Computed values

formula & space group & system & method & remark & result \\
\hline
LiScAuAl & F-43m & (110) surface, 9.0 Å film & SCAN & - & work function 3.06 eV \\
(100) ScPtCu surface & I4mm & 5.0 Å film & PBEsol & doubtful & density of states within about 0.2 eV of the Fermi level 0.798 states/eV per atom \\
Cs2Te3 & Immm & - & PBEsol & - & electron effective mass 0.24 m_e \\
LaZn5Ga7 & C2 & neutral La-on-Ga antisite defect (next to 7 Ga, 1 La and 6 Zn), 26-atom cell, from the pure elements & HSE06 & doubtful: it includes the strain energy of another functional's geometry & formation energy 0.08 eV \\